[r2SCAN molecular dynamics] clean (100) surface of MgO, one impact of a neutral 25 eV H atom, incident along the normal, on a line that passes 1.09 Å from O at the top and 1.11 Å from Mg at the top, slab at 0 K (remark: one trajectory, not a mean): minimum projectile–Mg separation during the impact = 0.80 Å, minimum projectile–O separation during the impact = 0.99 Å, max. recoil KE of any Mg slab atom = 1.80 eV, max. recoil KE of any O slab atom = 0.16 eV